Q: What does HSE give for the Ru(Al) defect in aluminum nitride (defect charge -2, electron spin 3/2, point symmetry close to C_3v)?
A: The summed spin population Σρ(Al) is 0.24 electrons, the summed spin population Σρ(N) is 0.49 electrons and the summed spin population Σρ(Ru) is 2.27 electrons.